When thortveitite-type Zn2V2O7 (at a pressure of 12 GPa) is calculated with PBE, the lattice constant a is 6.342 Å, the lattice constant b is 8.250 Å, the lattice constant c is 4.920 Å, the density is 4.550 g/cm³, the mean distance to the nearest neighbour is 1.760 Å and the shortest distance from O to its first shell of neighbours is 1.701 Å. We ran PBE+U on Gd3Mn4Co7B4 (Cmmm, #65) and found that its net magnetic moment is 0.44 μB/atom.